DFT results

## Ba2AlTaO6 (space group Fm-3m)
LC-ωPBE results
theoretical min. direct gap: 10.71 eV

## ordered Ga$_{0.5}$Al$_{0.5}$N (space group P3m1, #156), at p = 12 GPa
PET-OMAD-S (machine-learned potential) results
mean phonon thermal conductivity κ$_{ph}$ at a temperature of 300 K: 198.5 W/(m·K)
phonon thermal conductivity perpendicular to the c-axis at 300 K: 228.9 W/(m·K)
κ$_L$ along the c axis at 300 K: 137.7 W/(m·K)
Tr(κ$_L$)/3 at 300 K with zero isotopic mass variance: 220.7 W/(m·K)

## MoAs$_2$ (space group C2/m, #12), (001)-plane biaxial strain: -1.6%
LDA results
electronic DOS in a window of about ±0.2 eV centered on the Fermi energy: 0.327 states/eV per atom

## V$_3$Zn (space group P4/mmm, #123), constrained to the V$_3$Al lattice
r²SCAN results
mean nearest-neighbour distance: 2.588 Å
average of the 14 shortest interatomic distances from the Zn site: 2.822 Å

## wurtzite ZnTe (space group P6$_3$mc, #186), shear strain of +3.6% between the [11-20] and [0001] directions
MS0 results
elastic strain energy: 1.303 meV/atom
shear stress component: 0.739 GPa

## Cu$_2$PbTe$_3$ (space group Imm2, #44), constrained to the Cu$_2$SnTe$_3$ lattice
PBEsol results
electronic DOS in a window of about ±0.2 eV centered on the Fermi energy: 0.503 states/eV per atom

## BeAg2SnTe3Se (space group No. 1)
r²SCAN+D3(BJ) results
formation energy: -0.26 eV/atom

## Ba2CuSi (space group R3m), on the lattice of Ba2PtSi
PBEsol results
remark: doubtful: two programs disagree under PBEsol
⟨ρλ⟩ (orientational average): 26.59 10⁻¹⁶ Ω m²
product of resistivity and electron mean free path in the ab plane: 23.55 10⁻¹⁶ Ω m²

## Sr$_2$PtAu$_3$ (space group R-3m, #166)
HSE06 results
remark: without LO-TO splitting
highest-frequency Γ mode without LO–TO splitting: 161 cm^-1

## I$_8$BrCl$_3$ (space group P1, #1), (100)-plane biaxial strain: -1.5%
HSE06+D3(BJ) results
remark: without LO-TO splitting
highest-frequency Γ mode without LO–TO splitting: 341 cm^-1

## Al$_2$NP (space group Pmc2$_1$, #26), at p = 12 GPa
HSE06 results
theoretical energy gap: 1.50 eV

## ScZn$_2$GaAl (space group Imm2, #44)
r²SCAN results
electronic DOS in a window of about ±0.2 eV centered on the Fermi energy: 0.228 states/eV per atom
G$_{VRH}$: 55.02 GPa
Young's modulus (Voigt–Reuss–Hill average): 137.3 GPa
ν$_{VRH}$: 0.248
v$_L$ (polycrystal): 5.535 km/s
transverse elastic wave velocity in the polycrystal: 3.204 km/s